## H interstitial near the interface of a-SiO<sub>2</sub> and the (-201) face of β-phase Ga<sub>2</sub>O<sub>3</sub>, 1.6 Å into the amorphous SiO2 from interface 2, bonded to 1 O at charge +1, bonded to 1 Ga at charge -1, Fermi level at the VBM of β-Ga2O3, against H2 molecules
HSE06 results
remark: one site in one model; the H stays a proton, with its electrons on the stack's own atoms; not checked against measurements
formation energy (q = 0): 2.07 eV

## hydroxylated (-111) face of monoclinic-phase ZrO<sub>2</sub> bearing 4.5 bridging OH groups per square nanometer, In atom (bonded to 3 C, and to O of the surface) of intact adsorbed InMe3, surface concentration Γ = 0.75 nm⁻²
PBEsol ΔSCF on r2SCAN+rVV10 geometries results
remark: its lab check passed, but had no case like this; its calibration, in a metal, may not carry over; a bond of the surface opens
In 3d5/2 core-level binding energy (CLBE, from the surface's pre-adsorption vacuum level, aligned to one measured peak): 448.46 eV

## 2-atom manganese cluster adsorbed on the hydrogen-passivated 4H-SiC(0001) surface (one H per outermost Si), lowest-energy structure found, surface reactions included
PBEsol results
remark: the same calculation in r2SCAN+rVV10 missed its lab check; it reacts with the surface, and a lower structure may well be missing
energy per atom to break the cluster up completely into isolated adatoms on the surface: 0.68 eV
E<sub>bind</sub> per atom, free-atom reference (positive = stable): 2.24 eV

## S in place of Cu at a Σ5 symmetric tilt grain boundary in FCC Cu (boundary plane (210), tilt axis [001]), one S atom per 0.14 nm² of GB area, tension normal to the GB at 0 K, lateral lattice parameters fixed, 30-site bicrystal, minimum width 3.6 Å, GB spacing 12 Å, strain relative to the length of the clean bicrystal
r²SCAN results
remark: not fully relaxed
radius of the largest cavity at a strain of 24%, from its centre to the nearest nucleus: 2.9 Å
greatest lateral slip between neighboring atoms at 24% applied strain: 2.9 Å

## dissociation of SiCl<sub>2</sub>N(C(CH<sub>3</sub>)(NCH<sub>3</sub>))(CH<sub>3</sub>)* into SiClN(C(CH<sub>3</sub>)(NCH<sub>3</sub>))(CH<sub>3</sub>)* and Cl* on Co/Si-terminated CoSi<sub>2</sub>(110)
optB88-vdW//rev-vdW-DF2 results
remark: not checked against measurements
reaction energy with each species adsorbed separately: -0.05 eV

## magnesium oxide, Na interstitial, 1×10²⁰ cm⁻³ of defects in the +1 charge state, neglecting phonon-carrier scattering
PBEsol (partly with r2SCAN force constants) + T-matrix and Boltzmann transport results
remark: the same calculation in r2SCAN missed its lab check on dopants that give free carriers; the defect's scattering is probably a little low; may not be converged in the phonon mesh
suppression of the phonon thermal conductivity at room temperature: 37 %
increase in thermal resistivity at room temperature: 11 m K/kW

## amorphous indium gallium zinc oxide with an atomic ratio of In:Ga:Zn = 1:3:6, Zn atom (bonded to 3 O; to 4 O without the defect; 2.57 Å from the defect) at an O vacancy (charge 0; the missing O was bonded to 1 Ga and 3 Zn; nearest metals Zn at 1.4 Å, Ga at 1.6 Å, Zn at 2.4 Å, Zn at 2.6 Å and Zn at 3.3 Å)
LAK on r2SCAN geometries results
remark: such values missed their lab check; a learned potential made the glass; includes a lasting rearrangement of the glass
QCC C_Q for Zn-67: 37.6 MHz

## amorphous HfO<sub>2</sub> on an amorphous InGaZn<sub>4</sub>O<sub>7</sub> substrate, O atom (bonded to 1 In at 2.08 Å and 2 Hf at 2.08 to 2.21 Å; 1.0 Å into the amorphous HfO2 from the interface) in a stack
HSE06 ΔSCF results
remark: atoms' shifts narrowly missed their lab check; one small model of the interface
core-level shift (CLS) of O 1s from its mean binding energy at interior sites of the amorphous HfO<sub>2</sub>: -0.27 eV

## B-site-doped BAs (F-43m) with 5.7×10²⁰ Ge atoms per cm³ (1.56% of that sublattice), non-SOC calculation, ordered array of neutral impurities, host at its undoped r2SCAN lattice constants
HSE06 on r2SCAN geometries results
remark: not checked against measurements
electron Fermi energy (E<sub>F</sub> − E<sub>c</sub>) with the donors replaced by host atoms and their electrons compensated by jellium: 0.206 eV

## orthorhombic Pca2_1 ZrO<sub>2</sub> with Y and Gd on 3.12% and 3.12% of the cation sites and compensating V_O on 1.56% of the O sites, zero stress, single Zr<sub>30</sub>YGdO<sub>63</sub> SQS, single domain, axis 1 ∥ long axis, axis 3 ∥ P (fluorite reference)
r²SCAN results
remark: not checked against measurements
piezoelectric stress constant e33: -1.38 C m⁻²
piezoelectric stress constant e31: -1.58 C m⁻²
piezoelectric stress constant e32: -1.80 C m⁻²
piezoelectric stress constant e15: -0.24 C m⁻²
piezoelectric stress constant e24: 0.69 C m⁻²

## amorphous Ga-Zn oxide (Ga:Zn = 1:5), Zn atom (bonded to 4 O at 1.93 to 2.03 Å) (the lower in coupling of 2 such), defect-free, quenched sample 3
r2SCAN with semicore states results
remark: such values missed their lab check; a learned potential made the glass
QCC C_Q for Zn-67: -18.4 MHz

## Si0.5Ge0.5(100)-(2×1), with one Cl on each dimer atom, one impact of a neutral 15 eV Ar atom, incident along the normal, aimed at a point 0.1 Å from the highest Si atom, on a line that passes 0.64 Å from Cl 1.9 Å above the top and 0.10 Å from Si at the top, slab at 0 K
r2SCAN+rVV10 on r2SCAN geometries results
remark: not checked against measurements; a longer run might end differently; one trajectory, not a mean
post-impact energy of the relaxed slab and all species leaving it, kinetic energy excluded, with respect to the original slab and the isolated projectile: 3.16 eV